Q: What does DFT (r2SCAN) give for an In atom (bonded to 6 O at 2.14 to 2.35 Å) in a-InGaZnO$_4$ cooled at a rate of 3 × 10¹² K/s (quenched, defect-free, sample ID 4) (remark: such values missed their lab check, which had only other elements; a learned potential made the glass)?
A: The ¹¹⁵In NMR quadrupolar coupling parameter C_Q is 155 MHz and the quadrupole asymmetry parameter η is 0.80.